DFT results

At the LDA level, C substituting for N (site 4 of 4) in Ta3W4N7 [P-6m2] (14.3% C) shows a density of states within about 0.4 eV of the Fermi level of 0.328 states/eV per atom.

At the PBEsol level, P substituting for O in Hf6O [C2/m] (1 in 4) shows a density of states within about 0.4 eV of the Fermi level of 0.687 states/eV per atom.

According to PBEsol, a neutral Zn-on-Pd antisite defect (Zn_Pd) in rhombohedral intermetallic Sr2PdZn [#160] (periodic cell with 28 atoms) has a density of states within about 0.4 eV of the Fermi level of 0.667 states/eV per atom.

According to HISS, orthorhombic hafnium nickel germanide (Hf3NiGe2) [#62] has a density of states within about 0.4 eV of the Fermi level of 0.374 states/eV per atom.

At the HSEsol level, Mo5Sb4 [I4/m] shows a density of states within about 0.4 eV of the Fermi level of 0.428 states/eV per atom.

At the r2SCAN level, tetragonal intermetallic Co4Pt5Cu [#123] shows a density of states within about 0.4 eV of the Fermi level of 0.769 states/eV per atom, a spin polarisation near the Fermi level of -57.38 % and a largest spin moment on one atom of 2.186 μB.

At the HSE03 level, a neutral N interstitial in Pd5CuSn2 [Pbam] (32-atom cell) shows a density of states within about 0.4 eV of the Fermi level of 0.296 states/eV per atom.

According to HSE06, cubic strontium aluminum oxide (Sr3AlO) [#221] has a density of states within about 0.4 eV of the Fermi level of 0.546 states/eV per atom.

According to PBEsol, triclinic intermetallic Ag2In9Pb [#1] (dopant pair: middle) has a density of states within about 0.4 eV of the Fermi level of 0.426 states/eV per atom.

According to HSE06, Pt on the Co site (Pt_Co) in orthorhombic intermetallic LaCoIr [#74] (12.5% Pt doping) has a density of states within about 0.4 eV of the Fermi level of 0.536 states/eV per atom.

According to LDA, a neutral Ti-on-Ni antisite defect (Ti_Ni) (site 4 of 4) in monoclinic titanium nickel germanide (Ti5Ni5Ge6) [#6] (periodic cell with 32 atoms) has a density of states within about 0.4 eV of the Fermi level of 0.756 states/eV per atom.

At the PBEsol level, Ni on the Fe site (Ni_Fe) (8-fold site) in monoclinic intermetallic Fe5Al6 [#12] (on 1 of 15 sublattice sites) shows a density of states within about 0.4 eV of the Fermi level of 0.905 states/eV per atom, a spin polarisation near the Fermi level of -43.69 %, a net spin moment of the cell of 9.637 μB and a largest spin moment on one atom of 1.652 μB.

At the PBEsol level, Cd substituting for Ti in Ti2Ag [I4/mmm] (1 in 18) shows a density of states within about 0.4 eV of the Fermi level of 0.795 states/eV per atom.

According to PBEsol, a neutral Au vacancy defect (Vac_Au) in tetragonal intermetallic TiAu4Zn3 [#123] (periodic cell with 32 atoms) has a density of states within about 0.4 eV of the Fermi level of 0.512 states/eV per atom.

According to r2SCAN, a neutral Cu vacancy in BaPtCu [P-6m2] (24-atom cell) has a density of states within about 0.4 eV of the Fermi level of 0.390 states/eV per atom.

According to HSE06, Ge on the Si site (Ge_Si) in hexagonal hafnium chromium silicide (Hf2Cr3Si) [#194] (16.7% Ge doping) has a density of states within about 0.4 eV of the Fermi level of 0.646 states/eV per atom.

At the LDA level, orthorhombic intermetallic Ag7Cu [#65] shows a density of states within about 0.4 eV of the Fermi level of 0.261 states/eV per atom.

At the PBEsol level, Fe on the Ru site (Fe_Ru) (next to 4 Al and 4 Ti) in orthorhombic intermetallic Ti3Ru4Al [#47] (on 1 of 16 sublattice sites) shows a density of states within about 0.4 eV of the Fermi level of 0.448 states/eV per atom.

According to PBEsol, a neutral Hf vacancy defect (Vac_Hf) (7-fold site) in hexagonal hafnium zinc antimonide (Hf5ZnSb3) [#193] (periodic cell with 36 atoms) has a density of states within about 0.4 eV of the Fermi level of 0.504 states/eV per atom.

At the r2SCAN level, monoclinic In3Al5P6Sb2 [#8] shows a density of states within about 0.4 eV of the Fermi level of 0.069 states/eV per atom.

According to r²SCAN-L, Au substituting for Pt in TiCoPtCu [Pmmm] (1 in 8) has a density of states within about 0.4 eV of the Fermi level of 0.600 states/eV per atom.

According to SCAN+rVV10, trigonal Mo3RuC2N2 [#164] has a density of states within about 0.4 eV of the Fermi level of 0.529 states/eV per atom.

At the HSE06 level, the neutral Li interstitial (Li_i) in hexagonal Sn2GeSi [#187] (periodic cell with 32 atoms) shows a density of states within about 0.4 eV of the Fermi level of 0.181 states/eV per atom.

At the rVV10 level, In on the Cu site (In_Cu) (site 1 of 2) in orthorhombic copper zinc tin oxide (Cu2ZnSnO4) [#25] (on 1 of 8 sublattice sites) (remark: doubtful: the cells may differ in a second way, such as a distortion that only some of them made, so their differences needn't come from the stated change) shows a density of states within about 0.4 eV of the Fermi level of 0.284 states/eV per atom.